Simulation summary

Calculations on adsorbed HCHO on Mo(110) (cyclopentadienyl precoverage 2.3 nm⁻²) (simulation cell of 1.75 nm² in the surface plane) with r2SCAN+rVV10//rev-vdW-DF2 (remark: the same calculation in rev-vdW-DF2 missed its lab check on clean surfaces; the clean surface's cell may differ in width) yield a change in adsorption energy from the clean surface (positive if weaker) of 0.02 eV.
Calculations on ruthenium acetylacetonate Ru(acac)3 on ruthenium (10-15) precovered with silicon at 5.9 atoms/nm² (1.69 nm² cell, acac: acetylacetonate) with optB88-vdW//rev-vdW-DF2 (remark: the same calculation in rev-vdW-DF2 missed its lab check on clean surfaces; the clean surface was searched harder than the layer; it binds differently on the clean surface) yield a change in adsorption energy from the clean surface (positive if weaker) of 3.63 eV.